Calculated properties

At the WC level, NbTiO₄ (I4̄m2) (remark: doubtful: it includes the strain energy of another functional's geometry) shows a formation energy of -2.84 eV per atom.
According to r2SCAN, ZrSn₃S₈ (R3̄m) has a formation energy of -0.79 eV per atom.
According to LDA, MgHg₂PAs (P3m1) has a formation energy of -0.05 eV per atom.
As measured, WO3 (monoclinic, P21/c) has a formation enthalpy of -842.7 kJ/mol (298 K). At the PBE level, WO3 (P4/nmm) shows a formation energy of -2.16 eV per atom.
According to PET-OMat-S (machine-learned potential), MgTe3 (P-421m) has a formation energy of -0.24 eV per atom.
According to r²SCAN+D3(BJ), InGaSeTe (R3m) (remark: doubtful: it includes the strain energy of another functional's geometry) has a formation energy of -0.48 eV per atom.
According to vdW-DF-cx, TaWMo₂As₄ (Pmm2) (remark: doubtful: it includes the strain energy of another functional's geometry) has a formation energy of -0.15 eV per atom.
According to LDA, YScIn₂N₄ (P2/m) (remark: doubtful: it includes the strain energy of another functional's geometry) has a formation energy of -1.09 eV per atom.
Measurements on Pb3SO6 (P21/m) find a formation enthalpy of -334.4 kcal/mol (298 K). At the rev-vdW-DF2 level, Pb₃SO₆ (Cmcm) shows a formation energy of -1.44 eV per atom.
At the WC level, Mg5Cd3Se8 (P222) shows a formation energy of -0.98 eV per atom.
According to LDA, Ge3Si7 (R3m) (remark: doubtful: it includes the strain energy of another functional's geometry) has a formation energy of 0.02 eV per atom.
At the MACE-MPA-0 (machine-learned potential) level, GaGe2SbSe5 (P3m1) (remark: doubtful: it includes the strain energy of another functional's geometry) shows a formation energy of -0.29 eV per atom.
At the PBE+U level, Gd₂Pt₂Ge (Fdd2) shows a formation energy of -1.02 eV per atom.
At the SCAN level, ScGa₂AlO₆ (Cm) (remark: doubtful: it includes the strain energy of another functional's geometry) shows a formation energy of -2.77 eV per atom.
According to LDA, ordered SnS₀.₅Se₀.₅ (Pmn2₁) (remark: doubtful: it includes the strain energy of another functional's geometry) has a formation energy of -0.47 eV per atom.
According to MACE-MPA-0 (machine-learned potential), ordered Ga₀.₅Al₀.₅P (R3m) (R3m-ordered, unlike-pair fraction 38%) has a formation energy of -0.53 eV per atom.
According to r2SCAN, Ag5NI2 (R-3m) has a formation energy of 0.29 eV per atom.
According to PBEsol, CrVO3 (R3c) has a formation energy of -2.18 eV per atom.
At the PBEsol level, B6PN5 (P31m) shows a formation energy of -0.87 eV per atom.
According to MACE-MPA-0 (machine-learned potential), AgCd2AlTe4 (P1) has a formation energy of -0.40 eV per atom.
At the PET-OMAD-S (machine-learned potential) level, TiMoS₂Se₂ (P3m1) (remark: doubtful: it includes the strain energy of another functional's geometry) shows a formation energy of -0.97 eV per atom.
At the AM05 level, Ba₂ZrTiO₆ (Fm3̄m) (remark: doubtful: it includes the strain energy of another functional's geometry) shows a formation energy of -3.17 eV per atom.
At the PBEsol level, ordered Cd₀.₅Zn₀.₅Te (P3m1) shows a formation energy of -0.36 eV per atom.
At the PBEsol level, CaMgF₄ (P4/mmm) shows a formation energy of -3.62 eV per atom.
According to PBEsol, Ga₂Pb (P3̄m1) has a formation energy of 0.10 eV per atom.
According to PBE+D3(BJ), Al₂Sn (I4/mmm) has a formation energy of 0.13 eV per atom.
At the SevenNet-0 (machine-learned potential) level, ScBN₂ (Amm2) shows a formation energy of -1.11 eV per atom.
According to PET-OMat-S (machine-learned potential), Al5P2As3 (R3m) has a formation energy of -0.53 eV per atom.
At the PBEsol level, Sn₃SeTe₂ (P3̄m1) shows a formation energy of -0.34 eV per atom.
At the RPBE level, ScInGa₂O₆ (P3̄m1) (remark: doubtful: it includes the strain energy of another functional's geometry) shows a formation energy of -1.97 eV per atom.
According to LDA, Sc₄Ga₃PN₈ (Pm) (remark: doubtful: it includes the strain energy of another functional's geometry) has a formation energy of -1.25 eV per atom.
According to PBEsol, MnCu₃ (Cmmm) (remark: not the ground state) has a formation energy of 0.16 eV per atom.